Calculated properties

* Mo-decorated Σ5 (210)[001] symmetric tilt grain boundary in bcc W, areal solute density 1.11 atoms/nm²: GGA-PBEsol (remark: the same calculation in r2SCAN missed its lab check) segregation energy from its most stable site in bulk W (negative if bound) (most stable site) -0.21 eV